First-principles data

| Formula | Symmetry | System | Theory | Remark | E_form [eV] |
|---|---|---|---|---|---|
| ordered Ga0.375Al0.625P0.5As0.5 | R3m | neutral V_P (site 3 of 4), 48-atom host supercell, chemical potentials taken from the elemental phases | HSE06 | doubtful: it includes the strain energy of another functional's geometry | 4.01 |
| titanium platinum nickel silicide Ti6PtNiSi8 | Pm | neutral V_Ti (site 3 of 6), 32-atom host supercell, chemical potentials taken from the elemental phases | HSE06 | doubtful: it includes the strain energy of another functional's geometry | 2.20 |
| yttrium aluminum germanide YAlGe | I4/mmm | neutral V_Y, 30-atom host supercell, chemical potentials taken from the elemental phases | LDA | doubtful: it includes the strain energy of another functional's geometry | 3.24 |
| Pb6S4SeTe | Cm | neutral V_S (site 2 of 4), 36-atom host supercell, chemical potentials taken from the elemental phases | PET-OMat-S (machine-learned potential) | doubtful: it includes the strain energy of another functional's geometry | 1.92 |
| Ba-Mg compound Ba6Mg7 | R-3m | neutral V_Mg (6-fold site), supercell of 26 atoms, under magnesium-rich conditions | PET-OMat-S (machine-learned potential) | - | 0.72 |
| NaSr2RuO6 | P21/c | neutral Ru-on-Na antisite, 40-atom cell, from the pure elements | PET-OMat-S (machine-learned potential) | - | -0.18 |
| ordered Si0.5Ge0.5 | P2_1/m | neutral Ge_Si (next to 3 Ge and 1 Si), supercell of 48 atoms, under germanium-rich conditions | HSE06 | doubtful: it includes the strain energy of another functional's geometry | 0.02 |
| ordered In0.4Al0.6As | Cm | neutral Al_As (site 3 of 5), 30-atom host supercell, chemical potentials taken from the elemental phases | PET-OMat-S (machine-learned potential) | - | 2.98 |
| WMoGe2Si2 | Amm2 | neutral Mo vacancy, 36-atom cell, from the pure elements | MACE-MPA-0 (machine-learned potential) | - | 2.33 |
| ordered InP0.5Sb0.5 | Pm | neutral Sb_i, 24-atom host supercell, chemical potentials taken from the elemental phases | LDA | doubtful: it includes the strain energy of another functional's geometry | 2.21 |
| Mg-Pt-Al compound MgPtAl | Pnma | neutral V_Pt, 24-atom host supercell, chemical potentials taken from the elemental phases | PET-MAD-S 1.6 (machine-learned potential) | - | 3.27 |
| Ga5AlP2Sb4 | P1 | neutral V_Ga (site 3 of 3), 24-atom host supercell, chemical potentials taken from the elemental phases | r2SCAN | doubtful | 2.72 |